Fe5Ni(010) slab (Cmmm, no. 65), 3.9 Å thick layer by PBEsol → ⟨d_NN⟩ 2.381 Å, slab thickness d between the centres of the outermost atoms 1.947 Å, smallest interatomic separation 2.325 Å
ZrSe2(100) slab (P21/c, no. 14), 6.4 Å thick layer by PBEsol → ⟨d_NN⟩ 2.612 Å, slab thickness d between the centres of the outermost atoms 3.648 Å, smallest interatomic separation 2.608 Å
CoF3(10-10) slab (R-3c, no. 167), 4.4 Å thick layer by PBE (remark: not the ground state) → ⟨d_NN⟩ 1.861 Å, slab thickness d between the centres of the outermost atoms 4.997 Å, smallest interatomic separation 1.729 Å
C40 VSi2(0001) slab (P6222, no. 180), 4.2 Å thick layer by PBEsol → ⟨d_NN⟩ 2.427 Å, slab thickness d between the centres of the outermost atoms 2.310 Å, smallest interatomic separation 2.427 Å
Ga(001) slab (Cmce, no. 64), 11.2 Å thick layer by PBEsol → ⟨d_NN⟩ 2.502 Å, slab thickness d between the centres of the outermost atoms 8.922 Å, smallest interatomic separation 2.485 Å
RuNiSi4(101) slab (P4/mmm, no. 123), 9.5 Å thick layer by PBEsol → ⟨d_NN⟩ 2.333 Å, slab thickness d between the centres of the outermost atoms 7.728 Å, smallest interatomic separation 2.281 Å
TiTaMo2(010) slab (Imm2, no. 44), 6.7 Å thick layer by PBEsol → ⟨d_NN⟩ 2.647 Å, slab thickness d between the centres of the outermost atoms 4.348 Å, smallest interatomic separation 2.596 Å
Sc2InN3 (C2/m), (100) surface, 14.4 Å film by PBEsol → ⟨d_NN⟩ 2.182 Å, slab thickness d between the centres of the outermost atoms 12.89 Å, smallest interatomic separation 2.057 Å
Sn(100) slab (Imma, no. 74), 5.8 Å thick layer by PBE → ⟨d_NN⟩ 3.026 Å, slab thickness d between the centres of the outermost atoms 2.691 Å, smallest interatomic separation 3.026 Å
AgIn(100) slab (C2/m, no. 12), 7.3 Å thick layer by PBE → ⟨d_NN⟩ 2.960 Å, slab thickness d between the centres of the outermost atoms 5.339 Å, smallest interatomic separation 2.893 Å
Y2Ni2Al (Immm), (100) surface, 8.3 Å film by PBEsol → ⟨d_NN⟩ 2.563 Å, slab thickness d between the centres of the outermost atoms 6.243 Å, smallest interatomic separation 2.376 Å
ordered In0.2Ga0.8Sb(11-20) slab (R3m, no. 160), 8.8 Å thick layer by PBEsol → ⟨d_NN⟩ 2.659 Å, slab thickness d between the centres of the outermost atoms 7.738 Å, smallest interatomic separation 2.628 Å
Mn3Sn(0001) slab (P63/mmc, no. 194), 4.2 Å thick layer by PBEsol → ⟨d_NN⟩ 2.529 Å, slab thickness d between the centres of the outermost atoms 3.006 Å, smallest interatomic separation 2.457 Å
CoNiCu(110) slab (I4mm, no. 107), 3.5 Å thick layer by PBE → ⟨d_NN⟩ 2.384 Å, slab thickness d between the centres of the outermost atoms 1.798 Å, smallest interatomic separation 2.316 Å
SnOS(001) slab (P213, no. 198), 5.7 Å thick layer by PBEsol → ⟨d_NN⟩ 2.166 Å, slab thickness d between the centres of the outermost atoms 4.898 Å, smallest interatomic separation 2.057 Å
orthorhombic PdSi(001) slab, 6.0 Å thick layer by LDA → ⟨d_NN⟩ 2.392 Å, slab thickness d between the centres of the outermost atoms 4.855 Å, smallest interatomic separation 2.390 Å
CdSnSbBi(11-20) slab (R3m, no. 160), 7.0 Å thick layer by PBEsol → ⟨d_NN⟩ 2.816 Å, slab thickness d between the centres of the outermost atoms 5.341 Å, smallest interatomic separation 2.764 Å
Sn2BiSb3Te8 (Pm), sheet, 2 layers by rev-vdW-DF2 → ⟨d_NN⟩ 3.071 Å, thickness t measured between outermost atomic centres 25.10 Å, average spacing between adjacent layers 13.91 Å
Hf2W2N5(010) slab (C2/m, no. 12), 4.3 Å thick layer by PBEsol → ⟨d_NN⟩ 2.047 Å, slab thickness d between the centres of the outermost atoms 2.455 Å, smallest interatomic separation 2.022 Å
Al2CTe(11-20) slab (R3m, no. 160), 9.2 Å thick layer by PBE → ⟨d_NN⟩ 2.114 Å, slab thickness d between the centres of the outermost atoms 8.541 Å, smallest interatomic separation 1.862 Å
TiNiGe2, slab model of the (110) surface, slab thickness of about 10 Å, indexed in the ordered cell, Ni atoms nearest the surface replaced with Co by PBE → ⟨d_NN⟩ 2.436 Å, thickness t measured between outermost atomic centres 8.031 Å, nearest-neighbour distance from a substitution site to the rest of the slab 2.264 Å
L12 Pd3Fe(111) slab, 8.8 Å thick layer by PBEsol → ⟨d_NN⟩ 2.605 Å, slab thickness d between the centres of the outermost atoms 6.649 Å, smallest interatomic separation 2.594 Å
ordered Ga0.5Al0.5Sb(11-20) slab (P3m1, no. 156), 11.0 Å thick layer by PBE → ⟨d_NN⟩ 2.673 Å, slab thickness d between the centres of the outermost atoms 9.262 Å, smallest interatomic separation 2.645 Å
rutile HfO2 (P42/mnm), (001) surface, 6.4 Å film by PBE → ⟨d_NN⟩ 1.950 Å, slab thickness d between the centres of the outermost atoms 4.975 Å, smallest interatomic separation 1.927 Å